RhCo (space group No. 166) was studied in vdW-DF-cx (remark: doubtful: it includes the strain energy of another functional's geometry), where its formation energy equals 0.10 eV/atom.

CoPt$_{5}$ (space group No. 65) was studied in PET-OMat-S (machine-learned potential), where its shear modulus (Hill average) equals 72.14 GPa, its Young's modulus (Hill average) equals 195.0 GPa, its Poisson's ratio (Hill average) equals 0.352, its longitudinal speed of sound in a polycrystal equals 4.061 km/s, its transverse speed of sound in a polycrystal equals 1.942 km/s and its elastic Debye temperature equals 263.9 K.

MgScRhPt (space group No. 131) was studied in hybrid DFT (HSE06), where its calculated band gap equals 0.00 eV.

Within DFT (r2SCAN), Ca$_{4}$FeNi$_{2}$C$_{5}$ (space group No. 12) (under biaxial strain of +3% in the (001) plane) (remark: not the ground state) is found to have a net magnetic moment of 0.19 μB/atom.